DFT results

When PbAlSbO6 in P-31c is calculated with r²SCAN, the E_form is -1.85 eV/atom. We ran r2SCAN+rVV10 shifted to the HSE06 gap on C6H7IO3 in P21 and found that its photon energy hν at the 1 per micron onset of direct absorption is 3.66 eV, its calculated absorption onset relative to the band gap is 0.08 eV, its photon energy hν at the 10 per micron onset of direct absorption is 3.77 eV, its coefficient of direct absorption for 589 nm light is 0.00 per μm and its theoretical maximum power conversion efficiency of a 0.5 μm thick solar cell from direct absorption is 0.7 %. When Ca2CoCu3Ge4 (calcium cobalt copper germanide) in P-4m2 is calculated with r²SCAN, the rigidity modulus is 40.8 GPa, the Young's modulus (Y) is 105 GPa, the ν is 0.29, the density is 6.02 g cm⁻³, the incompressibility K is 84.8 GPa and the universal anisotropy index A^U is 0.09. We ran r²SCAN on Pr2Pt3Si5 (praseodymium platinum silicide) in Ibam and found that its CIE L* is 74, its color coordinate a* is 2, its b* (CIELAB color) is 0.00 and its CIELAB chroma C* is 2. When Ca5As4P4 in C2/m is calculated with r2SCAN + spin-orbit coupling, the valence-band spin splitting is 0.00 meV, the valence-band spin-splitting coefficient α is 0.00 eV Å, the magnitude of the conduction-band spin splitting is 0.00 meV and the conduction-band spin-splitting coefficient α is 0.00 eV Å. We ran r²SCAN on the Mn-Fe-Rh compound MnFe2Rh3 in P4/mmm and found that its average partial charge on manganese by Bader partitioning is 0.79 e, its average partial charge on iron by Bader partitioning is 0.71 e and its average partial charge on rhodium by Bader partitioning is -0.73 e. We ran r²SCAN on the Ca-Pd-Ag compound CaPd2Ag4 in I4/mmm and found that its Im ε_inter at ħω = 0.5 eV is 43, its Im ε_inter at ħω = 0.75 eV is 50, its Im ε_inter at ħω = 1 eV is 35, its Im ε_inter at ħω = 1.25 eV is 26, its Im ε_inter at ħω = 1.5 eV is 21 and its Im ε_inter at ħω = 2 eV is 11. We ran r²SCAN on CaEuAuN (calcium europium gold nitride) in Cmcm and found that its absolute local spin moment on Eu including SOC is 6.47 μB and its total spin magnetization with SOC is 6.87 μB per formula unit. We ran r²SCAN on the Ni-Au-Al compound Ni3Au2Al2 in R-3m and found that its Im ε_inter at ħω = 0.5 eV is 60, its Im ε_inter at ħω = 0.75 eV is 28, its Im ε_inter at ħω = 1 eV is 29, its Im ε_inter at ħω = 1.25 eV is 22, its Im ε_inter at ħω = 1.5 eV is 19 and its Im ε_inter at ħω = 2 eV is 12. We ran r²SCAN on Mn2RhPd9 in P4/mmm and found that its mean atomic volume is 14.8 Å³ per atom. We ran r2SCAN shifted to the HSE06 gap on SrScBS4 in P21/m and found that its calculated absorption onset relative to the band gap is 0.60 eV, its photon energy hν at the 10 per micron onset of direct absorption is 3.75 eV, its coefficient of direct absorption for 589 nm light is 0.00 per μm and its theoretical maximum power conversion efficiency of a 0.5 μm thick solar cell from direct absorption is 6.6 %. When RbEuMo2O8 (rubidium europium molybdenum oxide) in P4/nnc is calculated with r²SCAN, the in-plane (ab) electron effective mass is 5.8 m0 and the c-axis electron effective mass is 4.2 m0. When MnCuZnGa in Pmmm is calculated with r²SCAN, the volume-normalised absorption cross-section of a small spherical particle in water over 400–700 nm is 13 μm²/μm³ and the volume-normalised absorption cross-section of a small spherical particle in water over 700–1350 nm is 3.6 μm²/μm³. When Rb2BaInAs2 (rubidium barium indium arsenide) in Pmc21 is calculated with r2SCAN+rVV10, the plasma frequency is 1.67 eV, the root-mean-square Fermi velocity is 3.99 ×10⁵ m/s, the electrical resistivity times electron MFP is 72.2 ×10⁻¹⁶ Ω m², the lowest Drude plasma frequency is 0.44 eV, the ω_p,max is 2.50 eV and the ρλ product along the best axis is 32.8 ×10⁻¹⁶ Ω m². When MnSnF4 in P-1 is calculated with r2SCAN+U, the average Bader volume per Mn atom is 10.1 Å³, the average Bader volume per Sn atom is 21.0 Å³ and the average Bader volume per F atom is 14.1 Å³. When CsGdCdTe3 (cesium gadolinium cadmium telluride) in Cmcm is calculated with r2SCAN+rVV10, the occupied Cd 4d band centre relative to the VBM is -8.47 eV, the Te 5s PDOS per atom integrated over occupied states is 1.8, the occupied Te 5s band centre relative to the VBM is -10.38 eV, the Te 5p PDOS per atom integrated over occupied states is 4.8 and the occupied Te 5p band centre relative to the VBM is -1.70 eV. When La5AuSe8 (lanthanum gold selenide) in I-4 is calculated with r2SCAN+rVV10, the La 5d PDOS per atom integrated over occupied states is 1.8, the La 4f PDOS per atom integrated over occupied states is 0.2, the occupied La 4f band centre relative to the VBM is -1.88 eV, the Au 5d PDOS per atom integrated over occupied states is 9.8, the occupied Au 5d band centre relative to the VBM is -2.83 eV and the Se 4p PDOS per atom integrated over occupied states is 4.6. We ran r2SCAN+rVV10 on IrO(Se2O5)(SeO3) in Cc and found that its opposite-spin valence band edge below the VBM is 0.03 eV and its conduction band edge splitting ΔE_c between spin channels is 0.51 eV. We ran r²SCAN on V6PdAs (vanadium palladium arsenide) in Pm-3 and found that its unscreened free-electron (Drude) plasma energy is 2.88 eV, its energy of the lowest-lying plasmon is 18.36 eV, its plasmonic FOM (−Re ε/Im ε) at 633 nm is 0.36, its total solar absorptance of an opaque surface is 33 %, its visible light transmission (VLT) through a 10 nm film is 15 % and its mean ε2 over 800–2500 nm (interband only, no Drude term) is 64. We ran r2SCAN shifted to the HSE06 gap on AcTiO3Cl in C2/m and found that its static refractive index n(0) is 1.97, its high-frequency dielectric constant is 3.90, its RI at 589 nm is 2.02, its Δn(λ → ∞) is 0.063, its refractive-index anisotropy at 589 nm is 0.066 and its Abbe's number is 31. We ran r²SCAN on the La-Mg-In compound La2Mg16In in R3m and found that its La 5d PDOS per atom integrated over occupied states is 3.0, its occupied La 5d band center relative to the Fermi level is -1.27 eV, its La 4f PDOS per atom integrated over occupied states is 0.1, its occupied La 4f band center relative to the Fermi level is -0.84 eV, its In 5s PDOS per atom integrated over occupied states is 1.6 and its occupied In 5s band center relative to the Fermi level is -5.56 eV. We ran r²SCAN on YBi3Ru4O14 (yttrium bismuth ruthenium oxide) in R-3m and found that its ρλ figure of merit along the worst transport axis is 47.6 ×10⁻¹⁶ Ω m² and its spin polarization of the current is -3 %. We ran r2SCAN+rVV10 on RbUOS2 in P21/m and found that its E_form is -2.13 eV/atom. We ran r²SCAN on TaWB3 (tantalum tungsten boride) in Cmcm and found that its mean ε2 over 800–2500 nm (interband only, no Drude term) is 58.